{"compound": "PbTi2O6", "space_group": "C2/m", "method": "r2SCAN meta-GGA", "gap slope with pressure [meV/GPa]": 31.1, "calculated gap slope with log volume [eV]": -4.91, "calculated least direct gap slope with log volume [eV]": -5.54, "hydrostatic bulk modulus [GPa]": 158}